Q: What does r2SCAN ΔSCF on r2SCAN+rVV10 geometries give for a surface Zn atom (bonded to 3 O, and to Cl of the adsorbate; 0.8 Å below the adsorbate-free surface's top heavy atom) beside intact adsorbed Si2Cl6 on InGaZnO4 (amorphous, 6.9 surface OH per nm²) (coverage 0.86 × 10¹⁴ cm⁻²) (remark: its lab check passed, but had no case like this; one small patch, and a learned potential made the glass; the surface is metastable, as it has a lower form; at best metastable, as a reacted form is lower; a bond of the surface opens)?
A: The Zn 2p3/2 CLS relative to the substrate component is 0.92 eV, the initial-state Zn 2p3/2 chemical shift referenced to the substrate signal is 0.72 eV and the final-state (screening) contribution to the Zn 2p3/2 binding energy shift from the substrate line is 0.20 eV.